Formula	Symmetry	Theory	Result
KLiS2O7	C2, no. 5	HSE06	theoretical least direct gap 7.34 eV; density 2.08 g/cm³; energy above competing phases 21 meV/atom
OsO2 (osmium dioxide)	P21/c, no. 14	r²SCAN	largest atomic moment 0.63 μB; magnetisation 0.00 T; size of the spin polarisation at Fermi level 0.0 %; lead of parallel spins over the best other order -48 meV per magnetic atom
HfNH	F-43m, no. 216	HSE06 with spin-orbit coupling	excess of the least direct gap over the band gap by HSE06 with spin-orbit coupling 0.19 eV; narrowing of HSE06's band gap by spin-orbit coupling 0.00 eV
CaOs4Al8	I4/mmm, no. 139	r²SCAN	volume 15.8 Å³/atom